First-principles data

We ran r2SCAN on a substitutional tin impurity at the bismuth site (Sn(Bi)) (9-fold site) in orthorhombic Sr5Bi3O (Fmmm) (substitution level 1/12) and found that its substitutional energy is 0.6 eV.
When S substituting for O (next to 3 Ca and 3 Mg) in Ca2MgO3 (P-3m1) (1 in 12) is calculated with HSE06, the substitutional energy is 3.2 eV.
When S substituting for N in MgGeN2 (I-42d) (1 in 20) is calculated with PET-OMat-S (machine-learned potential), the substitutional energy is 0.9 eV.
We ran PBEsol on a substitutional aluminum impurity at the germanium site (Al(Ge)) in monoclinic Sc2GeTe4 (C2/m) (substitution level 1/5) (remark: doubtful: it relaxed to a cell whose proportions differ from the given one's by over 8%) and found that its substitutional energy is -0.3 eV.
We ran r²SCAN+SOC on a substitutional carbon impurity at the phosphorus site (C(P)) in monoclinic Ba2ScP2 (C2/c) (substitution level 1/12) (remark: doubtful: it includes the strain energy of another functional's geometry) and found that its substitutional energy is 3.2 eV.
When a substitutional gallium impurity at the aluminum site (Ga(Al)) in tetragonal SrRhAl4Si2 (P4/mmm) (substitution level 1/16) is calculated with r²SCAN+SOC, the substitutional energy is 0.3 eV.
We ran r²SCAN+D3(BJ)-ATM on a substitutional niobium impurity at the molybdenum site (Nb(Mo)) in a sheet of MoTe2 (substitution level 1/12) (remark: doubtful) and found that its substitutional energy is -0.5 eV.
When a substitutional zinc impurity at the aluminum site (Zn(Al)) in monoclinic Sr2CaPt7Al2 (C2/m) (substitution level 1/6) is calculated with PBEsol, the substitutional energy is 1.1 eV.